| crystal | space group | case | functional | remark | electron-phonon coupling constant λ | electrons' mean free path at 300 K [nm] |
|---|---|---|---|---|---|---|
| RuNi2Cu | P-6m2, hexagonal | -2.25% uniaxial strain along [1-100], other dimensions held | DFT-PBEsol | - | 0.263 | 8.576 |
| MgRuCuSi | F-43m, cubic | - | DFT-r2SCAN | - | 0.483 | 6.358 |
| SrCu4In | F-43m, cubic | on the lattice of CaCu4In | DFT-r2SCAN | - | 0.292 | 9.091 |
| MoCu | Amm2, orthorhombic | - | DFT-PBEsol | - | 0.665 | 2.446 |
| SrLaAgCu | F-43m, cubic | - | DFT-r2SCAN | - | 0.513 | 4.548 |
| MgScCu2 | Fm-3m, cubic | - | DFT-r2SCAN | - | 0.382 | 6.972 |
| TaNb6Pd | Pm-3, cubic | - | DFT-PBEsol | doubtful | 1.443 | 0.935 |
| Mo6CuAl | Pm-3, cubic | - | DFT-PBEsol | - | 0.610 | 3.093 |
| RuO2 | P42/mnm | +5.4% shear strain between [110] and [001] | DFT-PBEsol | - | 0.856 | 4.253 |
| Ca2AgGa | Fm-3m, cubic | - | DFT-r2SCAN | - | 0.446 | 6.472 |
| NiAg7 | Fm-3m, cubic | - | DFT-r2SCAN | - | 0.095 | 45.76 |
| TaW3Nb2 | Cmm2, orthorhombic | on the lattice of TaW3Mo2 | DFT-PBEsol | - | 0.406 | 10.63 |
| Sc2NiZn | Fm-3m, cubic | - | DFT-r2SCAN | - | 0.458 | 4.270 |
| La2GaSn | Amm2, orthorhombic | on the lattice of Sr2GaSn | DFT-PBEsol | - | 0.454 | 2.171 |
| CaCuGa2Si | Imm2 | - | DFT-r2SCAN | - | 0.317 | 13.50 |
| Ti3WAl4 | C2/m | - | DFT-r2SCAN | - | 0.423 | 5.663 |
| Au2Al | Cmc21, orthorhombic | - | DFT-r2SCAN | - | 0.486 | 9.650 |
| Mg3Rh2Au | Cmmm, orthorhombic | on the lattice of Mg3Rh2Ni | DFT-PBEsol | - | 0.092 | 42.83 |
| ordered Ga1.5Al0.5NP | P3m1, trigonal | +1.5% uniaxial strain along [11-20] | DFT-PBEsol | doubtful | 0.176 | 24.11 |
| Ta3Rh | Pm-3n, cubic | - | DFT-r2SCAN | - | 0.279 | 8.571 |
| Ti4C3O | Cmmm, orthorhombic | - | DFT-r2SCAN | - | 0.377 | 7.822 |
| Ca2IrPtN2 | Pmmm, orthorhombic | - | DFT-r2SCAN | doubtful | 0.132 | 30.32 |
| PtCoGeSi | Pmn21, orthorhombic | - | DFT-r2SCAN | - | 0.246 | 10.09 |
| VNb5N3 | Cm, monoclinic | - | DFT-r2SCAN | - | 0.454 | 4.468 |